clean GaN(10-10) surface, ordered monolayer of the thiol C11H24OS (R-SH → RS* + H*, R = 11-hydroxyundecyl, H* on a surface anion), 2.43 molecules/nm², 2 per cell by rev-vdW-DF2 (remark: this kind of calculation missed its lab check; such changes were mostly too negative) → coating-induced vacuum level shift without band bending -0.16 eV
bare WC(0001), ending in W, ordered monolayer of the amine C12H27N (R-NH2 → RNH2*, R = dodecyl), 4.55 molecules/nm², 1 per cell by rev-vdW-DF2 (remark: this kind of calculation missed its lab check; such changes were mostly too negative) → change in work function after coating (Δφ) -2.80 eV
bare Pt(111) surface, ordered monolayer of the carboxylic acid C7HF5O2 (R-COOH → RCOO* + ½ H2, R = pentafluorophenyl), 3.75 molecules/nm², 2 per cell by r²SCAN+rVV10 on rev-vdW-DF2 geometries (remark: this kind of calculation missed its lab check; such changes were mostly too negative) → change in work function after coating (Δφ) -0.40 eV
bare Ir(111) surface, ordered monolayer of the carboxylic acid C3H6O2 (R-COOH → RCOO* + ½ H2, R = ethyl), 3.93 molecules/nm², 1 per cell by optB88-vdW on rev-vdW-DF2 geometries (remark: this kind of calculation missed its lab check; such changes were mostly too negative; noisy by about 0.05 eV) → change in work function after coating (Δφ) -1.98 eV